| Compound | Space group | Functional | Shortest bond length from H to its first coordination sphere [Å] | Longest H–X distance (X = first-shell neighbor) [Å] |
|---|---|---|---|---|
| C14H10N4S4 | C2/m | r2SCAN+D3(BJ) | 1.023 | 1.082 |
| monoclinic C12H6N2O2S | P21/c | HSE06+D3 | 1.079 | 1.083 |
| monoclinic C2H6Cl2SO | P21 | r2SCAN+D3(BJ) | 1.086 | 1.090 |
| C4H7BrClNS2 | Cc | HSE06+D3 | 1.086 | 1.095 |
| monoclinic C22H12S2 | P21 | rVV10 | 1.090 | 1.092 |
| monoclinic H2MnO2 | C2/m | rev-vdW-DF2 | 0.980 | 0.980 |
| monoclinic C6H3Cl3 | C2/c | HSE06+D3 | 1.082 | 1.082 |
| C10H12N2 | P21/c | r2SCAN+D3(BJ) | 1.014 | 1.095 |